Computed values

PtPd3Fe4 (space group I4/mmm), spins alternating (001) planes
functional: rMS-RPBEl
magnetization M: 0.00 Bohr magnetons per atom

BaPbRuGe2 (space group I4mm)
functional: r2SCAN+rVV10
heat of formation: -0.33 eV atom⁻¹